Simulation summary

At the r2SCAN on HSE06 geometries level, a Pt(Si) center in alpha-quartz O2Si (charge +1, spin 1/2, about C2 symmetry, nucleus: O with 1 Si at 1.68 Å and 1 Pt at 1.83 Å, 1.83 Å from the atom with the most spin, mean of 2 alike) (remark: the ground state is unsure) shows a ¹⁷O CQ of -6.80 MHz and a net spin within the atom's Voronoi cell of 0.065 electrons.
At the DD-PBE0 on HSE06 geometries level, a Si(Hf) center in HfO4Si (I41/amd, tetragonal) (charge +2, spin 1, about C1 symmetry, nucleus: O with 1 Si at 1.64 Å and 2 Hf at 2.15 to 2.23 Å, 4.46 Å from the atom with the most spin) (remark: a lower, rearranged state exists; the sign means little, as η is near 1) shows a ¹⁷O CQ of 2.10 MHz.
At the r2SCAN on HSE06 geometries level, a C(i) center in monoclinic O2Zr (P21/c, monoclinic) (charge +1, spin 1/2, about C1 symmetry, nucleus: O with 3 Zr at 2.02 to 2.13 Å, 2.56 Å from the atom with the most spin) (remark: this charge is never the stable one; the sign means little, as η is near 1) shows a ¹⁷O CQ of -0.74 MHz.
According to r2SCAN on HSE06 geometries, a Mn(Zn) center in B4 OZn (charge +1, spin 2, about Cs symmetry, nucleus: O with 1 Mn at 1.90 Å and 3 Zn at 2.02 to 2.07 Å, 1.9 Å from the atom with the most spin) has a ¹⁷O CQ of -1.89 MHz and a net spin within the atom's Voronoi cell of 0.055 electrons.
According to r2SCAN on HSE06 geometries, Mg on Ga's site next to interstitial H in β-Ga2O3 (C2/m) (charge +1, spin 1/2, on the Ga site with 6 O at a mean 2.00 Å, about C1 symmetry, nucleus: O with 3 Ga at 1.85 to 1.93 Å, 2.77 Å from the atom with the most spin) has a ¹⁷O CQ of 6.20 MHz and a net spin within the atom's Voronoi cell of 0.044 electrons.
According to r2SCAN on HSE06 geometries, V(Zn)-W(In) in GaInO4Zn (P2/m, monoclinic) (Ga and Zn ordered in rows, charge +2, spin 1/2, on the In site with 6 O at a mean 2.19 Å, about C1 symmetry, nucleus: O with 2 Ga at 1.86 to 2.18 Å and 2 Zn at 2.01 to 2.02 Å, 2.55 Å from the atom with the most spin) (remark: not fully relaxed) has a ¹⁷O CQ of -2.67 MHz and a net spin within the atom's Voronoi cell of 0.102 electrons.
At the r2SCAN on HSE06 geometries level, a Ru(Hf) center in monoclinic HfO2 (P21/c, monoclinic) (charge 0, spin 1, about C1 symmetry, nucleus: O with 3 Hf at 2.08 to 2.14 Å, 2.68 Å from the atom with the most spin) shows a ¹⁷O CQ of 1.31 MHz and a net spin within the atom's Voronoi cell of 0.050 electrons.
According to r2SCAN on HSE06 geometries, a V(Ge) center in rutile GeO2 (P42/mnm, tetragonal) (charge -3, spin 1/2, about C1 symmetry, nucleus: O with 3 Ge at 1.87 to 1.91 Å, 2.67 Å from the atom with the most spin) has a ¹⁷O CQ of 7.33 MHz and a net spin within the atom's Voronoi cell of 0.020 electrons.
At the DD-PBE0 on HSE06 geometries level, a N(i) center in cubic In2O3 (charge +1, spin 1, about C1 symmetry, nucleus: O with 4 In at 2.17 to 2.23 Å, 2.72 Å from the atom with the most spin) (remark: the sign means little, as η is near 1) shows a ¹⁷O CQ of -1.42 MHz.
At the r2SCAN on HSE06 geometries level, a vacancy of Mg next to a vacancy of Mg in MgO (Fm-3m) (charge -2, spin 1, about D2h symmetry, nucleus: O with 5 Mg at 2.01 to 2.06 Å, 3.16 Å from the atom with the most spin, mean of 4 alike) shows a ¹⁷O CQ of 0.60 MHz and a net spin within the atom's Voronoi cell of 0.051 electrons.
According to r2SCAN on HSE06 geometries, a Si(Hf) center in ordered Hf0.5Zr0.5O2 (Pc, monoclinic) (polar orthorhombic phase, Hf and Zr in alternate (001) planes, charge +1, spin 1/2, about C1 symmetry, nucleus: O with 1 Si at 1.62 Å, 1 Zr at 2.33 Å and 1 Hf at 2.35 Å, 2.95 Å from the atom with the most spin) has a ¹⁷O CQ of -3.87 MHz and a net spin within the atom's Voronoi cell of 0.016 electrons.
At the r2SCAN on HSE06 geometries level, a vacancy of La in hexagonal La2O3 (P-3m1) (charge -2, spin 1/2, about Cs symmetry, nucleus: O with 1 O at 2.41 Å and 6 La at 2.73 to 2.87 Å, with the most spin) (remark: this charge is never the stable one; the state is in doubt) shows a ¹⁷O CQ of -10.5 MHz and a net spin within the atom's Voronoi cell of 0.617 electrons.
At the r2SCAN on HSE06 geometries level, an O(i) center in alpha-Al2O3 (R-3c, rhombohedral) (charge -1, spin 1/2, about C2 symmetry, nucleus: O with 3 Al at 1.84 to 1.99 Å and 1 O at 1.86 Å, part of the defect and with the most spin, mean of 2 alike) (remark: this charge is never the stable one) shows a ¹⁷O CQ of -5.67 MHz and a net spin within the atom's Voronoi cell of 0.460 electrons.
According to r2SCAN on HSE06 geometries, interstitial C next to interstitial O in 4H-SiC (P63mc) (4H polytype, charge +1, spin 1/2, about Cs symmetry, nucleus: O with 1 C at 1.46 Å and 2 Si at 1.67 to 1.74 Å, part of the defect, 2.18 Å from the atom with the most spin) has a ¹⁷O CQ of 7.13 MHz and a net spin within the atom's Voronoi cell of 0.004 electrons.